When hexagonal La6IrSb2 (lanthanum iridium antimonide) in P-62m is calculated with r2SCAN+rVV10, the number of electrons in occupied 5d states per La atom is 2.2, the occupied La 5d band center relative to the Fermi level is -1.74 eV, the number of electrons in occupied 4f states per La atom is 0.2, the occupied La 4f band center relative to the Fermi level is -1.51 eV, the number of electrons in occupied 5d states per Ir atom is 7.9 and the occupied Ir 5d band center relative to the Fermi level is -2.65 eV.

When trigonal CsFeO8S2 in P-3m1 is calculated with r2SCAN+U, the number of electrons in occupied 2p states per O atom is 5.0 and the mean energy of the filled oxygen 2p states measured from the valence band edge is -2.90 eV.

We ran r2SCAN on tetragonal intermetallic TiFeNi6 in P4/mmm and found that its number of electrons in occupied 3d states per Ti atom is 3.0, its occupied Ti 3d band center relative to the Fermi level is -2.90 eV, its number of electrons in occupied 3d states per Fe atom is 6.5, its occupied Fe 3d band center relative to the Fermi level is -3.90 eV, its number of electrons in occupied 3d states per Ni atom is 8.8 and its occupied Ni 3d band center relative to the Fermi level is -2.28 eV.

When orthorhombic AsNa3Sb2Sr2Yb in Amm2 is calculated with r2SCAN+rVV10, the number of electrons in occupied 5d states per Yb atom is 1.5, the number of electrons in occupied 4f states per Yb atom is 13.9, the mean energy of the filled ytterbium 4f states measured from the valence band edge is -0.08 eV, the number of electrons in occupied 5s states per Sb atom is 1.6, the mean energy of the filled antimony 5s states measured from the valence band edge is -9.43 eV and the number of electrons in occupied 5p states per Sb atom is 4.6.

When rhombohedral Na4GaCr3O8 (sodium gallium chromium oxide) in R-3m is calculated with r2SCAN+U, the number of electrons in occupied 2p states per O atom is 5.1 and the mean energy of the filled oxygen 2p states measured from the valence band edge is -3.12 eV.

When cubic intermetallic Ti5Rh3 in Im-3m is calculated with r2SCAN, the number of electrons in occupied 3d states per Ti atom is 2.9, the occupied Ti 3d band center relative to the Fermi level is -1.95 eV, the number of electrons in occupied 4d states per Rh atom is 8.3 and the occupied Rh 4d band center relative to the Fermi level is -3.52 eV.

We ran r2SCAN+U on monoclinic CdNiCl5 (cadmium nickel chloride) in C2/c and found that its number of electrons in occupied 4d states per Cd atom is 10, its mean energy of the filled cadmium 4d states measured from the valence band edge is -6.81 eV, its number of electrons in occupied 3d states per Ni atom is 8.2, its mean energy of the filled nickel 3d states measured from the valence band edge is -3.48 eV, its number of electrons in occupied 3p states per Cl atom is 5.5 and its mean energy of the filled chlorine 3p states measured from the valence band edge is -1.72 eV.

When rhombohedral C4N3OZr8 in R-3m is calculated with r2SCAN, the number of electrons in occupied 4d states per Zr atom is 2.6, the occupied Zr 4d band center relative to the Fermi level is -3.95 eV, the number of electrons in occupied 2p states per C atom is 3.3, the occupied C 2p band center relative to the Fermi level is -3.48 eV, the number of electrons in occupied 2p states per O atom is 5.0 and the occupied O 2p band center relative to the Fermi level is -6.64 eV.